{"formula": "B2NP", "sg": "Pmc2_1, No. 26", "case": "biaxial ε_∥ = +1.2%, (001) plane", "xc": "r2SCAN0", "calculated direct band gap [eV]": 2.715}
{"formula": "zinc-blende SrO", "sg": "F-43m", "xc": "mBEEF", "calculated direct band gap [eV]": 4.031, "observed": "SrO (NaCl type, Fm-3m): smallest direct gap = 5.79 eV (single crystal, 2 K, direct gap at X point)"}
{"formula": "GaAlB2As4", "sg": "Cm, No. 8", "xc": "HSE06 hybrid DFT", "calculated direct band gap [eV]": 1.535}
{"formula": "trigonal silver fulminate (AgNCO)", "sg": "R-3", "xc": "HSE06 hybrid DFT", "calculated direct band gap [eV]": 4.306}
{"formula": "KLaCs2I6", "sg": "R3, No. 146", "case": "in the KLaTl2I6 lattice", "xc": "GW (G₀W₀@r2SCAN)", "calculated direct band gap [eV]": 5.984}
{"formula": "Ag2TeI4", "sg": "I4/m, No. 87", "case": "biaxial ε_∥ = -0.8%, (100) plane", "xc": "r2SCAN+D3(BJ)-ATM", "calculated direct band gap [eV]": 1.751}
{"formula": "ordered Ga0.5Al0.5N", "sg": "R3m, No. 160", "case": "biaxial ε_∥ = +2%, (10-10) plane", "xc": "RS-DDH+SOC", "calculated direct band gap [eV]": 3.872}
{"formula": "Mg2Pb3S5", "sg": "R-3m", "case": "+2% uniaxial strain along [1-100]", "xc": "HSE06 hybrid DFT", "calculated direct band gap [eV]": 1.341, "strain energy E_s [meV/atom]": 1.931, "uniaxial stress (+ tensile, − compressive) [GPa]": 1.342}
{"formula": "HgZn2Te3", "sg": "P3m1", "xc": "HSE06 hybrid DFT", "calculated direct band gap [eV]": 1.067}
{"formula": "Bi2ScAlO6", "sg": "R-3, No. 148", "xc": "r2SCAN meta-GGA", "calculated direct band gap [eV]": 3.160}
{"formula": "ZrSn2SSe5", "sg": "P3m1, No. 156", "xc": "HSE06 hybrid DFT", "calculated direct band gap [eV]": 1.668}
{"formula": "BeS", "sg": "P4_2/mnm, No. 136", "case": "[001] axis strained uniaxially by +1%", "xc": "DFT-LDA", "calculated direct band gap [eV]": 3.649}
{"formula": "In3AlAs2Sb2", "sg": "Cmm2", "case": "-1% uniaxial strain along [010]", "xc": "CAM-B3LYP", "calculated direct band gap [eV]": 2.838}
{"formula": "Mg3Pb2HgS6", "sg": "P3m1, No. 156", "case": "in the Mg3Cd2HgS6 lattice", "xc": "TASK", "calculated direct band gap [eV]": 1.858}
{"formula": "ordered HfSe1.5Te0.5", "sg": "Cm, No. 8", "xc": "r2SCAN-L", "calculated direct band gap [eV]": 0.323}
{"formula": "Sn3Pb5O12", "sg": "P1, No. 1", "case": "biaxial ε_∥ = +1%, (001) plane", "xc": "DD-r2SCANH+SOC", "calculated direct band gap [eV]": 2.065}
{"formula": "Ti2CN4", "sg": "P-3m1, No. 164", "case": "in the Hf2CN4 lattice", "xc": "HSE06 hybrid DFT", "calculated direct band gap [eV]": 2.336}
{"formula": "Na2InSbI6", "sg": "R3, No. 146", "xc": "HSE06 hybrid DFT", "calculated direct band gap [eV]": 1.882}
{"formula": "2H-WS2", "sg": "P6_3/mmc, No. 194", "case": "P = 4 GPa", "xc": "HSE06+D3(BJ)", "calculated direct band gap [eV]": 2.330, "observed": "WS2 (P63/mmc) at ambient pressure: smallest direct gap = 2.0 eV (300 K, A exciton transition energy, exciton binding not added)"}
{"formula": "Hf2NbV5S12", "sg": "P1, No. 1", "case": "+3.6% biaxial strain parallel to (001), zero out-of-plane strain", "xc": "DD-r2SCANH+SOC", "calculated direct band gap [eV]": 1.236}
{"formula": "RbKZn2Sb2", "sg": "P-3m1, No. 164", "xc": "M06-SX", "calculated direct band gap [eV]": 1.180}
{"formula": "NbIrSi", "sg": "F-43m, No. 216", "case": "in the NbIrGe lattice", "xc": "DFT-LDA", "calculated direct band gap [eV]": 0.884}
{"formula": "Li2BeSiSe4", "sg": "I-4", "xc": "DFT (PBEsol)", "calculated direct band gap [eV]": 2.519}
{"formula": "RbSiH3", "sg": "P21/m", "xc": "HSE06 hybrid DFT", "calculated direct band gap [eV]": 3.126}
{"formula": "Ga3NAs2", "sg": "I-4m2, No. 119", "xc": "HSE06 hybrid DFT", "calculated direct band gap [eV]": 0.265}
{"formula": "BiSbTe2Cl2", "sg": "Pm, No. 6", "xc": "optB88-vdW", "calculated direct band gap [eV]": 0.918}
{"formula": "MgO", "case": "[111] axis strained uniaxially by +0.75%", "xc": "HSE06 hybrid DFT", "calculated direct band gap [eV]": 6.548, "observed": "unstrained MgO (Fm-3m): band gap = 7.7 eV (approximate)"}
{"formula": "ordered Mg0.75Zn0.25O", "sg": "Pm-3m, No. 221", "case": "biaxial ε_∥ = +2%, (001) plane", "xc": "N12", "calculated direct band gap [eV]": 3.582}
{"formula": "Y2Sc2AlN5", "sg": "R-3m, No. 166", "xc": "evGW0@r2SCAN", "calculated direct band gap [eV]": 2.097}
{"formula": "AuAlS2", "sg": "P4_2/m, No. 84", "xc": "HSE06 hybrid DFT", "calculated direct band gap [eV]": 4.679}
{"formula": "Sr2CaO3", "sg": "P-3m1, No. 164", "xc": "SOGGA", "calculated direct band gap [eV]": 3.323}
{"formula": "Ga5AlAs2Sb4", "sg": "P3m1, No. 156", "xc": "HSE06 hybrid DFT", "calculated direct band gap [eV]": 0.228}